Computed values

According to DFT (r2SCAN), O1 Sb2 Y4 (I4/mmm) has a shear elastic modulus of 43 GPa and an elastic modulus of 110 GPa.
At the r²SCAN, against HSE06's band edges level, an O vacancy in Sr₂GaTaO₆ (strontium gallium tantalate) (I4/m) shows a donor ionisation energy (EC − ED) of 2.17 eV, an acceptor charge transition level referenced to the VBM of 4.88 eV and a depth of the deepest CTL from the closest band edge of 2.17 eV.